First-principles data

| formula | symmetry | system | method | result |
|---|---|---|---|---|
| W<sub>6</sub>Ag(10-11) slab | R-3 | d<sub>slab</sub> = 7.8 Å | GGA-PBEsol | DOS near E<sub>F</sub> (about ±0.2 eV) 0.878 states/eV per atom |
| Ir<sub>8</sub>Pd | I4/mmm | - | GGA-PBEsol | DOS near E<sub>F</sub> (about ±0.2 eV) 1.034 states/eV per atom; polycrystalline shear modulus in the Voigt-Reuss-Hill approximation 207.6 GPa; E<sub>Hill</sub> 523.3 GPa; c<sub>11</sub> 654.7 GPa; c<sub>12</sub> 183.5 GPa; c<sub>13</sub> 251.8 GPa |